Computed values

## In3GaNAs3 (P3m1, No. 156)
HSE06 hybrid DFT results
volume: 24 Å³ per atom

## vacancy-ordered double perovskite Cs2SnBr6 (Fm-3m)
DD-r²SCANH+SOC results
computed band gap: 3.7 eV

## ordered Ba2.5Ca0.5GaO (I4/mmm, No. 139)
HSE06 hybrid DFT results
remark: doubtful: the cell and its end members may not have kept one structure
energy of mixing from Ca3GaO and Ba3GaO in the Pm-3m structure: 14.40 meV/atom

## ordered MgSnP0.5As1.5 (C2, No. 5)
PET-OMAD-S (machine-learned potential) results
formation energy: -0.3 eV per atom

## Fe2CoPd2Ni (P4mm)
HSE06 hybrid DFT results
computed band gap: 0.0 eV

## ordered Sr0.25Ca0.75O (Pm-3m, No. 221)
MACE-MPA-0 (machine-learned potential) results
formation energy: -3.0 eV per atom

## TaNbRu3Co3 (P4mm, No. 99)
DFT (PBEsol) results
elastic constant C44: 184.1 GPa
Poisson's ratio (Hill average): 0.293
longitudinal speed of sound in a polycrystal: 6.184 km/s
transverse speed of sound in a polycrystal: 3.345 km/s
elastic Debye temperature: 472.9 K

## ZrGeO4 (I-4m2)
rigid-ion Morse (force field) results
remark: doubtful: it relaxed to a cell whose proportions differ from the given one's by over 8%
elastic constant C44: 60.74 GPa
Poisson's ratio (Hill average): 0.331
longitudinal speed of sound in a polycrystal: 7.997 km/s
transverse speed of sound in a polycrystal: 4.020 km/s
elastic Debye temperature: 581.1 K

## ZnV2Te4 (C2/m, No. 12)
MACE-MPA-0 (machine-learned potential) results
lowest optical phonon at the zone centre (negative if imaginary): 34.78 cm⁻¹

## Ba2SrHf2O7 (I4/mmm, No. 139)
HSE06 hybrid DFT results
volume: 16 Å³ per atom

## FrAgCu2Se2 (C2/m, No. 12)
TM results
remark: doubtful
mean electron effective mass: 0.45 electron masses

## ZrNbC (R3m, No. 160)
DFT (PBEsol) results
elastic constant C13: 107.2 GPa
elastic constant C33: 275.6 GPa
elastic constant C44: 19.01 GPa
Poisson's ratio (Hill average): 0.384
longitudinal speed of sound in a polycrystal: 5.653 km/s
transverse speed of sound in a polycrystal: 2.452 km/s

## WTeSe4 (P2/m)
optB88-vdW results
volume: 26 Å³ per atom

## Fe6ZnSi (P4/mmm, No. 123)
DFT (PBEsol) results
computed band gap: 0.0 eV

## AgHg2InSe4 (I-42m)
MACE-MPA-0+D3(BJ) (machine-learned potential) results
volume: 29 Å³ per atom

## spinel Sc2CdSe4
DFT (PBEsol) results
lowest optical phonon at the zone centre (negative if imaginary): 57.71 cm⁻¹
mean lattice thermal conductivity at 300 K: 4.391 W/(m K)
mean lattice thermal conductivity at 300 K with a single isotope of each element: 4.434 W/(m K)

## Cd6Se2TeS3 (P1, No. 1)
r2SCAN meta-GGA results
transverse speed of sound in a polycrystal: 1.746 km/s
elastic Debye temperature: 192.8 K

## Au3NbSe4 (P-43m, No. 215)
HSE06 hybrid DFT results
bulk modulus: 32 GPa

## ScZrS (P4/nmm, No. 129)
SevenNet-0 (machine-learned potential) results
elastic constant C44: 21.25 GPa
Poisson's ratio (Hill average): 0.362
longitudinal speed of sound in a polycrystal: 5.323 km/s
transverse speed of sound in a polycrystal: 2.474 km/s
elastic Debye temperature: 306.6 K

## ordered CuScS0.5Te1.5 (C2, No. 5), +0.5% equibiaxial strain in (100)
optPBE-vdW results
volume: 24 Å³ per atom

## Cl3F (Cmc21, No. 36), at p = 4 GPa
HSE06+D3 results
volume: 20 Å³ per atom

## Au3Ni2In (P-6m2, No. 187)
r2SCAN meta-GGA results
density of states within about 0.2 eV of the Fermi level: 0.584 states/eV per atom

## W3SnSe4Te4 (Pmm2, No. 25)
rev-vdW-DF2 results
remark: doubtful: it includes the strain energy of another functional's geometry
formation energy: 0.0 eV per atom

## zinc silicon nitride (R3m, No. 160)
PBEsol on HSE06 bands + SOC results
electron mobility at 300 K (mean over directions): 800.5 cm²/(V s)
electron mobility at 300 K (in the basal plane): 940.0 cm²/(V s)
electron mobility at 300 K (along c): 521.5 cm²/(V s)
electron mobility at 300 K (in the strained plane, on average): 730.8 cm²/(V s)
electron mobility at 300 K (normal to the strained plane): 940.0 cm²/(V s)
hole mobility at 300 K (mean over directions): 52.22 cm²/(V s)

## Hf2TaC3 (I4/mmm, No. 139)
DFT (PBEsol) results
computed band gap: 0.0 eV

## YAl2B2N5 (Imm2, No. 44)
DFT-LDA results
volume: 9 Å³ per atom

## ordered Ga0.8Al0.2As0.6Sb0.4 (R3m, No. 160), +2.4% equibiaxial strain in (10-10)
HISS results
volume: 26 Å³ per atom

## NaIF2 (P63/mmc)
vdW-DF3-opt1 results
volume: 20 Å³ per atom

## Na3Li3TePo2 (Imm2, No. 44)
DFT (PBEsol) results
lowest optical phonon at the zone centre (negative if imaginary): 41.12 cm⁻¹
mean electronic relative permittivity: 5.220
long-wavelength refractive index (mean over directions): 2.285

## LaInF4 (C2/c, No. 15)
r2SCAN meta-GGA results
computed band gap: 3.2 eV

## CsInTe2 (I-4m2)
SG4 results
lowest optical phonon at the zone centre (negative if imaginary): 45.80 cm⁻¹

## FePtF6 (R-3, No. 148), fixed CuPtF6 cell
PBEsol+DMFT results
computed band gap: 1.2 eV